{"formula": "TbIrSi2", "sg": "Immm", "xc": "PET-OMat-S (machine-learned potential)", "compression modulus [GPa]": 139}
{"formula": "Al3As2Sb", "sg": "P3m1, trigonal", "xc": "vdW-DF-cx", "average electron effective mass [m0]": 0.33}